Simulation summary

L10 FePt, (201) surface / r2SCAN / surface energy: 2.16 J/m²
BaAl$_{2}$GeS$_{6}$ (P1), (01-2) surface / r2SCAN / surface energy: 0.61 J/m²
Li2MnSiS4 (I-4), (101) surface / r2SCAN (remark: may be polar) / surface energy: 0.60 J/m²
ordered HgTe$_{0.8}$S$_{0.2}$ (R3m), (11-23) surface / r2SCAN+rVV10 / surface energy: 0.27 J/m²
AlAsO3 (R-3), (0001) surface / r2SCAN / surface energy: 0.03 J/m²
KHS$_{3}$ (P2$_{1}$), (10-2) surface / r2SCAN+rVV10 / surface energy: 0.32 J/m²
SrZnO$_{2}$ (Pnma), (102) surface / r2SCAN / surface energy: 1.17 J/m²
MgScAlO$_{4}$ (R3m), (10-11) surface / r2SCAN / surface energy: 1.32 J/m²